Calculations on BaCaMg2Pd (P4/mmm) with r²SCAN yield a small-sphere absorption in water over the 400–700 nm range of 27 μm²/μm³ and a small-sphere absorption in water over the 700–1350 nm range of 10 μm²/μm³.

Calculations on Ba3Pd8Pt (R-3m) with r²SCAN yield a DOS at the Fermi level (SOC included) of 0.80 per eV per atom.